DFT results

With DFT (PBEsol), we obtain for Ga5Al7 [C2/m] (remark: without LO-TO splitting) a highest-frequency Γ mode without LO–TO splitting of 270 cm⁻¹.
With MACE-MPA-0 (machine-learned potential), we obtain for tetragonal Fe₂Ge [I4/mmm, No. 139] (remark: without LO-TO splitting) a highest-frequency Γ mode without LO–TO splitting of 251 cm⁻¹.
With MACE-MPA-0 (machine-learned potential), we obtain for trigonal Ni₂AuInSb [P3m1, No. 156] (remark: without LO-TO splitting) a highest-frequency Γ mode without LO–TO splitting of 201 cm⁻¹.
With DFT (PBEsol), we obtain for trigonal ordered K₀.₅Na₀.₅CdSb [P3̄m1, No. 164] (remark: without LO-TO splitting) a highest-frequency Γ mode without LO–TO splitting of 174 cm⁻¹.
With DFT (PBEsol), we obtain for monoclinic K₂IrCl₂Br₄ [C2/m, No. 12] (remark: without LO-TO splitting) a highest-frequency Γ mode without LO–TO splitting of 321 cm⁻¹.
With DFT (PBEsol), we obtain for LaIrO4 [P21/c] (remark: without LO-TO splitting) a highest-frequency Γ mode without LO–TO splitting of 683 cm⁻¹.
Calculations on tetragonal Pd₂CuAl [I4/mmm, No. 139] with DFT (PBEsol) (remark: without LO-TO splitting) yield a highest-frequency Γ mode without LO–TO splitting of 282 cm⁻¹.
Calculations on trigonal ordered Mg₀.₂₅Hg₀.₂₅Zn₀.₅Te [P3m1, No. 156] with PET-OMat-S+D3(BJ) (machine-learned potential) (remark: without LO-TO splitting) yield a highest-frequency Γ mode without LO–TO splitting of 279 cm⁻¹.
With DFT (PBEsol), we obtain for Zr6VGa2 [P-62m] (remark: without LO-TO splitting) a highest-frequency Γ mode without LO–TO splitting of 240 cm⁻¹.
Calculations on tetragonal Y₄AgIn [P4/mmm, No. 123] with DFT (PBEsol) (remark: without LO-TO splitting) yield a highest-frequency Γ mode without LO–TO splitting of 144 cm⁻¹.
Calculations on monoclinic ordered InAs₀.₂₅Sb₀.₇₅ [C2/m, No. 12] with DFT (PBEsol) (remark: without LO-TO splitting) yield a highest-frequency Γ mode without LO–TO splitting of 140 cm⁻¹.
Calculations on tetragonal Y₃RuAu₂ [P4/mmm, No. 123] with PET-OMat-S (machine-learned potential) (remark: without LO-TO splitting) yield a highest-frequency Γ mode without LO–TO splitting of 201 cm⁻¹.
Calculations on cubic MgNbCo₂ [Fm3̄m, No. 225] with DFT (PBEsol) (remark: without LO-TO splitting) yield a highest-frequency Γ mode without LO–TO splitting of 346 cm⁻¹.
Calculations on tetragonal Sc₄TiAs₅ [I4/m, No. 87] with DFT (PBEsol) (remark: without LO-TO splitting) yield a highest-frequency Γ mode without LO–TO splitting of 274 cm⁻¹.
With MACE-MPA-0 (machine-learned potential), we obtain for monoclinic Fe₅Ga [C2/m, No. 12] (remark: without LO-TO splitting) a highest-frequency Γ mode without LO–TO splitting of 272 cm⁻¹.
With DFT (PBEsol), we obtain for tetragonal Mg₅Ni [P4/mmm, No. 123] (remark: without LO-TO splitting) a highest-frequency Γ mode without LO–TO splitting of 287 cm⁻¹.